First-principles data

At the r2SCAN level, a neutral vacant antimony site (next to 3 Al and 1 Ga) in ordered Ga$_{0.75}$Al$_{0.25}$P$_{0.5}$Sb$_{0.5}$ (P3m1, trigonal) (32 atoms per supercell, pure elements as reference) shows a formation energy of 2.9 eV. At the r2SCAN level, CoCu$_8$ (I4/mmm, tetragonal) (remark: doubtful: it includes the strain energy of another functional's geometry) shows a ΔE$_f$ of 0.1 eV/atom. According to N12-SX, the (0001) face of cesium nonachlorodibismuthate (Cs$_3$Bi$_2$Cl$_9$) (P321, trigonal) (thickness t = 9.4 Å) has an E$_{vac}$ − E$_{VBM}$ of 6.9 eV. According to MACE-MPA-0 (machine-learned potential), Mn substituting for Zr (next to 4 Mo and 9 Zr) in Zr5Mo (P4/mmm) (1 in 20) has a ΔE$_{sub}$ of 0.5 eV. According to r2SCAN, ZrAg4 (C2/m) has a compression modulus of 108 GPa. At the PET-OMat-S (machine-learned potential) level, a potassium-on-lithium substitution in LiO$_8$ (P$\bar{1}$, triclinic) (1/4 substitution) (remark: doubtful: it includes the strain energy of another functional's geometry) shows a ΔE$_{sub}$ of -0.5 eV. According to OFR2, HfSnS$_2$Te$_2$ (P$\bar{3}$m1, trigonal) has a DOS within ~0.4 eV of E$_F$ of 0.221 states/eV per atom. At the r2SCAN+D3(BJ) level, a substitutional zirconium impurity at the lanthanum site (Zr_La) in Ba₂LaRuO₆ (P-1) (1 out of 4) (remark: not the ground state) shows a net spin magnetisation per cell of 11 μ_B and a maximum site-projected spin moment of 1.723 μ_B.